| compound | space group | system | functional | result |
|---|---|---|---|---|
| orthorhombic Cu3Al | Pmmn, no. 59 | -3% biaxial strain in the (001) plane | r²SCAN | average DOS within approximately ±0.2 eV of the Fermi level 0.268 states/eV per atom; half-trace of the in-plane stress tensor (compression negative) -8.394 GPa |
| tetragonal Sr2ZrHfO6 | P4/mmm, no. 123 | - | PW91 | effective mass of electrons 0.51 m₀ |
| trigonal Ta2WMoP4 | P3m1, no. 156 | - | SevenNet-l3i5 (machine-learned potential) | bulk modulus K 222 GPa |
| hexagonal ThHg2 | P6_3/mmc, no. 194 | -3.6% biaxial strain in the (10-10) plane | optB88-vdW | average DOS within approximately ±0.2 eV of the Fermi level 0.620 states/eV per atom |